First-principles data

| compound | system | method | remark | result |
|---|---|---|---|---|
| Ge DB with Ge_2O backbonding near the HfO2/Ge(001) interface | 0.4 Å into the Ge from interface 2, the lower (001) face of Ge against HfO2, total charge +1, reaction: Ge-H + H on an anion → bare Ge + H2 | HISS | one path at one site in one model; the bonds that change differ from those named; may include a change elsewhere in the stack; not checked against measurements | initial-state energy relative to the isolated neutral dangling bond, gas-phase H2 and a hole at the Ge valence-band maximum -2.57 eV; transition-state energy E_TS referenced to an isolated neutral DB, H2(g) and a hole at the germanium valence band edge 0.05 eV |
| Ge dangling bond back-bonded to three Ge atoms near the Al2O3/Ge(001) interface | 0.6 Å into the Ge from interface 2, the lower (001) face of Ge against Al2O3, total charge +1, reaction: Ge-H + H on an anion → bare Ge + H2 | HISS | one path at one site in one model; the path dips below its start; the reactants have a lower arrangement; not checked against measurements | initial-state energy relative to the isolated neutral dangling bond, gas-phase H2 and a hole at the Ge valence-band maximum -2.14 eV |
| Ge dangling bond back-bonded to three Ge atoms near the GeO2/Ge(001) interface | 1.5 Å into the Ge from interface 2, total charge +1, reaction: Ge-H + H on an anion → bare Ge + H2 | DFT-HSE06 | one path at one site in one model; the reactants have a lower arrangement; not checked against measurements | initial-state energy relative to the isolated neutral dangling bond, gas-phase H2 and a hole at the Ge valence-band maximum -0.66 eV |
| Ge dangling bond back-bonded to three Ge atoms near the SiO2/Ge(001) interface | 0.7 Å into the Ge from interface 1, total charge +1, reaction: Ge-H + H on an anion → bare Ge + H2 | DFT-r2SCAN | one path at one site in one model; the reactants have a lower arrangement; not checked against measurements | initial-state energy relative to the isolated neutral dangling bond, gas-phase H2 and a hole at the Ge valence-band maximum 0.38 eV |